{"compound": "rhombohedral Bi2 Na1 Pa1 S6", "space_group": "R3", "method": "r2SCAN with spin–orbit coupling", "spin splitting ΔEVB [meV]": 13, "valence-band spin-splitting coefficient α [eV Å]": 0.26, "magnitude of the conduction-band spin splitting [meV]": 270, "conduction-band spin-splitting coefficient α [eV Å]": 1.3}